According to PBEsol, Ge2ZrSiO6 (No. 123) has a directionally averaged hole effective mass (harmonic mean) of 1.428 mₑ.

According to PBEsol, Sr2HfZrO6 (P4/mmm) (remark: doubtful) has a directionally averaged hole effective mass (harmonic mean) of 1.257 mₑ.

According to r2SCAN, Zn3CdS2Te2 (No. 35) (+1.5% [001] uniaxial strain, lateral dimensions fixed) has a directionally averaged hole effective mass (harmonic mean) of 0.285 mₑ, a strain energy of 1.086 meV atom⁻¹ and a stress along the uniaxial loading direction (positive for tension) of 1.081 GPa.

According to r2SCAN, SnSi2C3 (No. 8) (under biaxial strain of +1.5% in the (001) plane, other dimensions fixed) has a directionally averaged hole effective mass (harmonic mean) of 0.426 mₑ.

At the PBE level, Pb2TiSnO6 (Pmm2) (+0.5% uniaxial strain along [100]) shows a directionally averaged hole effective mass (harmonic mean) of 0.620 mₑ, a strain energy of 0.135 meV atom⁻¹ and a stress along the uniaxial loading direction (positive for tension) of 0.542 GPa.

At the r²SCAN+D3(BJ) level, BiSbSTe2 (No. 160) shows a directionally averaged hole effective mass (harmonic mean) of 0.326 mₑ.

At the r2SCAN level, GeSc3SbSe7 (No. 156) shows a directionally averaged hole effective mass (harmonic mean) of 1.083 mₑ.

According to WC, ZnMgO2 (No. 166) (under biaxial strain of +2% in the (0001) plane, other dimensions fixed) (remark: doubtful) has a directionally averaged hole effective mass (harmonic mean) of 1.150 mₑ.

According to PBEsol, ZrHfGe2O8 (No. 82) (remark: doubtful) has a directionally averaged hole effective mass (harmonic mean) of 1.441 mₑ.

At the PW91 level, TaBiCs4Cl12 (No. 166) (under biaxial strain of +1% in the (0001) plane, other dimensions fixed) shows a directionally averaged hole effective mass (harmonic mean) of 3.570 mₑ.

At the PBEsol level, rock-salt LiCl (under biaxial strain of +2% in the (001) plane, other dimensions fixed) (remark: doubtful) shows a directionally averaged hole effective mass (harmonic mean) of 1.130 mₑ.

According to r2SCAN, AsNbO4 (No. 65) has a directionally averaged hole effective mass (harmonic mean) of 1.393 mₑ.

At the PBE level, TiSnBa2O6 (No. 123) (+3% [100] uniaxial strain, lateral dimensions fixed) (remark: doubtful) shows a directionally averaged hole effective mass (harmonic mean) of 1.166 mₑ.

According to PBEsol, InKP2S7 (No. 5) ((001) biaxial strain, ε = -1.5%) (remark: doubtful) has a directionally averaged hole effective mass (harmonic mean) of 0.911 mₑ.

At the PBEsol level, HfSc2SrO6 (No. 44) ((001) biaxial strain, ε = -0.75%) shows a directionally averaged hole effective mass (harmonic mean) of 1.126 mₑ, a strain energy of 1.002 meV atom⁻¹ and a direction-averaged in-plane stress σip (positive for tension) of -1.719 GPa.

At the PBEsol level, wurtzite GaAs (pressurized to 2 GPa) shows a directionally averaged hole effective mass (harmonic mean) of 0.107 mₑ. As measured, GaAs (phase not stated) at ambient pressure has a hole mass of 0.082 m_e (smallest effective mass).